DFT results

PBEsol run on InScGe2O7 (C2), on the lattice of YScGe2O7 finished: calculated band gap Eg = 2.71 eV
rev-vdW-DF2 run on TiTe (titanium telluride) (I4₁md) finished: calculated band gap Eg = 0.00 eV
HISS run on BaCaZnAs2 (Cmc21) finished: calculated band gap Eg = 1.31 eV
GW (G₀W₀@HSE06) run on SrMgS₂O₈ (R-3), same cell size and shape as BaMgS₂O₈ finished: calculated band gap Eg = 9.18 eV
HSE06 run on CrNi2PtN (P4/mmm) finished: calculated band gap Eg = 0.00 eV
HSE06 run on K₂TiH₅ (potassium titanium hydride) (P4/mmm) (remark: doubtful: the run may have ended in a false, metastable or unconverged electronic or spin state) finished: calculated band gap Eg = 0.00 eV
LDA run on Sr₂SBr₂ (R-3m) finished: calculated band gap Eg = 3.41 eV
HSE06 run on CdInSbTe (R3m) finished: calculated band gap Eg = 0.72 eV
B3LYP run on Ga₅NP₄ (Imm2) finished: calculated band gap Eg = 1.46 eV
PBEsol run on intermetallic MgScAu₂ (Fm-3m) finished: calculated band gap Eg = 0.00 eV
HSE06 run on beta-BaHfP₂O₈, (0001) in-plane biaxial strain of +1.5%, no out-of-plane cell relaxation finished: calculated band gap Eg = 6.04 eV
PBEsol run on ScAgSe2 (P-421m) finished: calculated band gap Eg = 0.59 eV
HSE06 run on ErIrSi3 (I4mm) finished: calculated band gap Eg = 0.00 eV
MVS run on PbHg₂MgTe₂S₂ (C2) finished: calculated band gap Eg = 1.80 eV
PBEsol run on SnSi₃O₈ (Immm), same cell size and shape as SnGe₃O₈ finished: calculated band gap Eg = 1.89 eV
PBEsol+SOC run on intermetallic FeBi₂ (Pnnm) finished: calculated band gap Eg = 0.00 eV